First-principles data

HSE06-D3(BJ)//r2SCAN+rVV10 predicts that the reaction O-[C6H15Si]* + Hf(NMe2)4 → O-Hf(NMe2)3* + [C6H15Si]NMe2 (Hf(NMe2)4 = tetrakis(dimethylamido)hafnium) at a full inhibitor layer of butyl(dimethylamino)dimethylsilane (bound by SiMe2(nBu)(NMe2) + H* → SiC6H15* + C2H7N; 2.1 per nm²), less one molecule per cell, on amorphous SiO2 surface with an OH density of 4.1 nm⁻² (1.45 nm² cell) (remark: not checked against measurements; one patch of a glass that a learned potential made; the slab has a lower form) has a reaction energy (from the separated reactants to the adsorbed products) of -0.57 eV and a reaction energy (from the separated reactants to the separated products) of -0.11 eV.

PBEsol on r2SCAN geometries predicts that Mn on N's site in Mo2N [I41/amd] (rich limits set by the pure elements or spontaneous vacancies, ignoring other compounds) (remark: not checked against measurements; the host's order may not be its lowest; the perfect host can distort, which makes this less sure) has a solution energy (Mo-rich, Mn from bulk Mn) of 4.10 eV and a solution energy (N-rich, Mn from bulk Mn) of 4.70 eV.

PBEsol ΔSCF on r2SCAN+rVV10 geometries gives an O atom (bonded to 2 Si and Ti of the surface) of reacted O2 (split into 2 × O (on Si and Ti)) on pristine C54 TiSi2(001) (coverage 0.64 per nm²) (remark: not checked against measurements; the thin slab distorts; the surface is metastable, as it has a lower form; other products may be lower) a core-level O 1s binding-energy shift (relative to O bonded to 2 H in gaseous H2O, after adding the adsorbate-free surface's work function) of -4.51 eV.

transition-state theory on r2SCAN+rVV10 predicts that the reaction N-H* + HfCl4 → N-HfCl3* + HCl at a full inhibitor layer of acetylacetone (enol) (bound by Hacac + NH2* → C5H7O2* + NH3; 3.4 per nm²), less one molecule per cell, on a-Si3N4 with 4.3 NH2/nm² and 4.3 NH/nm² (1.16 nm² cell, gas at 10 Pa) (remark: not checked against measurements; from a constrained structure, not a true saddle; its edge-sharing tetrahedra may be unusually reactive; one patch of a glass that a learned potential made; the slab has a lower form; with estimated vibrations) has a Arrhenius activation energy of the reaction from the adsorbed state (250 °C) of 1.28 eV, a log10 of the prefactor of the reaction from the adsorbed state in s⁻¹ (250 °C) of 13.1, a log10 of the rate constant of the reaction from the adsorbed state in s⁻¹ (250 °C) of 0.8 and a log10 of the reaction probability per collision (250 °C) of -7.1.

RPBE predicts that the Cu monomer on Ru(0001) with a quarter of the first-layer atoms replaced by Ir (remark: not checked against measurements; the added element's arrangement is assumed) has a hopping diffusion barrier in the easiest direction of 0.137 eV.

RPBE//rev-vdW-DF2 gives the formation of Al(CH3CH(CH2)CH3)(Me-amd)* and CH3CH(CH2)CH3* from the surface-bound amidinate complex Al(CH3CH(CH2)CH3)2(Me-amd) on the Al/Sc-terminated (111) facet of Al3Sc (Me-amd: N,N'-dimethylacetamidinate) (remark: the reactant is unbound in this method, so this means little) an activation barrier from the adsorbed reactant of 0.96 eV.

B2GP-PLYP-D3(BJ)//ωB97X-D3(BJ) predicts that the polar dissociation of an isolated GeO2 molecule to GeO⁺ and O⁻ by electron impact (remark: not checked against measurements) has a thermochemical threshold energy at 0 K of 12.57 eV.

DD-PBE0 gives low-density a-InGaZnO4 (5.24 g/cm³) with interstitial H (168-atom sample no. 7, Fermi level at the conduction band minimum, against ½H2) (remark: a learned potential made the glass; the activation energy is too high, to judge by measurements) a lowest formation energy plus long-range migration barrier (charge +1) of 0.86 eV.